{"compound": "ordered ScSe0.5S0.5", "space_group": "P6_3/mmc", "system": "neutral sulfur-site vacancy (V_S), 32-atom supercell, elemental reference states", "method": "DFT (r2SCAN)", "E_form [eV]": 4.98}